r2SCAN predicts that gamma-Na₂B₄O₇ [P1̄, no. 2] has an electron effective mass of 0.63 m0. r2SCAN gives NpRh₃K₃S₈ [R3̄m, no. 166] an electron effective mass of 0.61 m0. r2SCAN+U gives CrTiP₃O₁₂ [P1, no. 1] an electron effective mass of 6.10 m0. r2SCAN+U gives Ce₂RbCl₆ [C2/c, no. 15] an electron effective mass of 30.00 m0. r2SCAN+rVV10 gives C₁₂H₁₀O₂S₂ [P2₁/c, no. 14] an electron effective mass of 3.60 m0. r2SCAN predicts that WAcN₃ [R3c, no. 161] has an electron effective mass of 0.76 m0. r2SCAN predicts that BaSrPdO3 [C2/m] has an electron effective mass of 0.50 m0. r2SCAN predicts that MoK₂I₄O₁₄ [C2/c, no. 15] has an electron effective mass of 1.90 m0. r2SCAN+rVV10 gives MnAu₂(CN)₈·8H₂O [P1̄, no. 2] an electron effective mass of 3.00 m0. r2SCAN gives KBH₄ [R3̄m, no. 166] an electron effective mass of 0.63 m0. r2SCAN+U predicts that Cr₂MnNiO₆ [R3, no. 146] has an electron effective mass of 5.60 m0. r2SCAN predicts that BaBiO₄B [C2/m, no. 12] has an electron effective mass of 0.82 m0. r2SCAN gives PbGd2F8 [C2/m] an electron effective mass of 21.00 m0. r2SCAN+U gives VZr₁₁O₂₄ [Pmm2, no. 25] an electron effective mass of 5.70 m0. r2SCAN predicts that LiGe₂O₆As [C2/c, no. 15] has an electron effective mass of 1.10 m0. r2SCAN+rVV10 gives C₇H₇N₃O₆ [P1̄, no. 2] an electron effective mass of 6.50 m0. r2SCAN+U predicts that Ti₂FeO₅ [C2/c, no. 15] has an electron effective mass of 3.70 m0. r2SCAN predicts that CaSO₃ [P2₁/c, no. 14] has an electron effective mass of 2.50 m0. r2SCAN+rVV10 gives C₈H₁₂ClN₃O [P1̄, no. 2] an electron effective mass of 6.50 m0. r2SCAN predicts that Al₃Rb₂CsF₁₂ [R3̄m, no. 166] has an electron effective mass of 0.53 m0. r2SCAN+rVV10 gives Fr₂P₂S₆ [Immm, no. 71] an electron effective mass of 1.50 m0. r2SCAN gives PbNa₄F₆ [Cmcm, no. 63] an electron effective mass of 0.86 m0. r2SCAN+rVV10 predicts that Tl₂Ge₂S₅ [C2/c, no. 15] has an electron effective mass of 1.10 m0. r2SCAN+rVV10 gives K₂SBr₆ [Fm3̄m, no. 225] an electron effective mass of 0.32 m0.